Compound, Symmetry, Method, Plutonium 5f occupation number per atom, Normalized first moment of the occupied Pu 5f projected density of states about the VBM [eV], Oxygen 2p occupation number per atom, Normalized first moment of the occupied O 2p projected density of states about the VBM [eV]
Na2AcPuO6, "P2_1/c, monoclinic", r2SCAN+U, 4.7, -1.68, 4.6, -1.71